## RhBi (space group P4/nmm)
r2SCAN meta-GGA results
net magnetization: 0.00 μB/atom

## tetragonal W₂Pt (space group P4/nmm)
DFT-LDA results
net magnetization: 0.00 μB/atom

## Ta2Te3 (space group C2/m)
r2SCAN+rVV10 results
net magnetization: 0.00 μB/atom

## orthorhombic MgInSbTe (space group Pmn2₁)
r2SCAN+rVV10 results
net magnetization: 0.00 μB/atom

## orthorhombic SrPt₃O₆ (space group Cmmm)
r2SCAN meta-GGA results
net magnetization: 0.00 μB/atom

## monoclinic NaLa₂Sb₃SeI (space group C2/m)
r2SCAN+rVV10 results
net magnetization: 0.00 μB/atom

## Zr5C3N2 (space group R-3m)
r2SCAN meta-GGA results
net magnetization: 0.00 μB/atom

## tetragonal ThUO₄ (space group P4/mmm)
r2SCAN meta-GGA results
net magnetization: 0.00 μB/atom